Simulation summary

PBEsol gives a sheet of V2O2ClBr (+2.4% biaxial strain in its plane) a magnetization M of 0.67 Bohr magnetons per atom. PET-OMat-S (machine-learned potential) predicts that the Ru-Cu-Al compound RuCuAl6 (P-6m2) has a stiffness matrix element C44 of 32.64 GPa.